DFT results

compound & space group & case & functional & remark & surface formation energy [J m⁻²] \\
\hline
Cs$_2$KIrF$_6$ & Fm$\bar{3}$m & (110) slab, 9.6 Å film & PET-MAD-S 1.6 (machine-learned potential) & - & 0.5 \\
Mg$_2$SSe & Pmmn & (100) slab, 7.5 Å film & PET-OMAD-S (machine-learned potential) & - & 0.8 \\
CaIrGaAl & R3m & (11$\bar{2}$0) slab, 8.5 Å film & r2SCAN+SOC & doubtful: it includes the strain energy of another functional's geometry & 1.3 \\
Hf$_2$CN & P4/nmm & (110) slab, 11.4 Å film & MACE-MPA-0 (machine-learned potential) & - & 1.8 \\
Au3InSb2 & I4/mmm & (110) surface, 11.2 Å film & MACE-MPA-0 (machine-learned potential) & - & 0.3 \\
Ga$_2$Al$_3$P$_5$ & C2 & (100) slab, 8.6 Å film & DFT (PBEsol) & - & 1.5 \\
O'3-NaNiO2 & C2/m & (100) surface, 5.0 Å film & r2SCAN meta-GGA & - & 1.2 \\
Zr$_4$NiAg & P4/mcc & (101) slab, 8.2 Å film & WC & doubtful: it includes the strain energy of another functional's geometry & 1.9 \\
RuB & P6$_3$/mmc & (10$\bar{1}$0) slab, 4.9 Å film & HSE12s & doubtful: it includes the strain energy of another functional's geometry & 2.6 \\
LuBiO$_2$ & R$\bar{3}$m & (11$\bar{2}$0) slab, 6.8 Å film & HSE06 hybrid DFT & doubtful: it includes the strain energy of another functional's geometry & 0.9 \\
VW$_2$GeSi$_5$ & I4mm & (110) slab, 4.5 Å film & HSE06 hybrid DFT & doubtful: it includes the strain energy of another functional's geometry & 2.3 \\
CoCu$_7$ & P2$_1$/m & (010) slab, 5.0 Å film & MEAM (force field) & - & 1.4 \\
CaPdGe & P21/c & (010) surface, 8.6 Å film & PET-MAD-S 1.6 (machine-learned potential) & - & 1.1 \\
AgGa$_2$AsSe$_2$ & I$\bar{4}$m2 & (100) slab, 8.0 Å film & DFT (PBEsol) & - & 0.5 \\
Ca$_2$YAu$_2$AgIn$_3$ & Amm2 & (010) slab, 6.8 Å film & r2SCAN+SOC & doubtful: it includes the strain energy of another functional's geometry & 1.0 \\
AuZn & P213 & (001) surface, 10.0 Å film & r2SCAN+SOC & - & 0.9 \\